Calculated properties

At the RPBE level, a near-interface Ga dangling bond backed by three N, Si₃N₄ on the polar faces of Al₀.₂₅Ga₀.₇₅N (0.6 Å into the Al0.25Ga0.75N from interface 1, the metal face, (0001), of Al0.25Ga0.75N against Si3N4, total charge 0, reaction: Ga• + H2 → Ga-H + H) (remark: one path at one site in one model; the released atom ends up bonded, not free; an end point may not be fully relaxed; more than one step, with one saddle converged; not checked against measurements) shows a transition-state energy relative to the isolated neutral dangling bond and gas-phase H₂ of 1.40 eV.

At the HSE06 level, an N dangling bond (backed by three Ga) near the interface of Si₃N₄ on the polar faces of GaN (0.8 Å into the GaN from interface 2, the N face, (000-1), of GaN against Si3N4, total charge 0, reaction: N• + H2 → N-H + H) (remark: one path at one site in one model; the released atom ends up bonded, not free; not checked against measurements) shows a transition-state energy relative to the isolated neutral dangling bond and gas-phase H₂ of 0.64 eV and an asymptotic reaction energy (separated reactants to separated products) of -0.36 eV.

According to r2SCAN, a dangling bond of Si3≡C• type near the Al₂O₃/4H-SiC(0001) interface (1.0 Å into the 4H-SiC from interface 2, the C face, (000-1), of 4H-SiC against Al2O3, total charge 0, reaction: among the atoms of C• + H2, a step that breaks C-H and Al-H and forms C-H, Al-H and Al-H) (remark: one path at one site in one model; a more direct path may be much lower; an end point may not be fully relaxed; more than one step, with one saddle converged; the same calculation in HSE06 missed its lab check) has a transition-state energy relative to the isolated neutral dangling bond and gas-phase H₂ of 1.64 eV.

According to RPBE, a near-interface Ga dangling bond backed by three N, SiO₂ on the polar faces of GaN (0.7 Å into the GaN from interface 1, the Ga face, (0001), of GaN against SiO2, total charge 0, reaction: Ga• + H2 → Ga-H + H) (remark: one path at one site in one model; the released atom ends up bonded, not free; not checked against measurements) has a transition-state energy relative to the isolated neutral dangling bond and gas-phase H₂ of 1.68 eV, a formation energy of the final state from the neutral dangling bond and gas-phase H₂ of 1.13 eV and an asymptotic reaction energy (separated reactants to separated products) of 1.53 eV.